DFT results

Within DFT-PBEsol, the (11-20) surface of CoCuGa3 in P3m1 (6.2 Å film) is found to have a density of electronic states g(E) within roughly 0.2 eV on either side of the Fermi level of 0.530 states/eV per atom.

Within DFT (LDA), the (112̄0) surface plane of tantalum phosphide (TaP) in P6̄m2 (film thickness 6.6 Å) (remark: doubtful) is found to have a density of electronic states g(E) within roughly 0.2 eV on either side of the Fermi level of 0.551 states/eV per atom.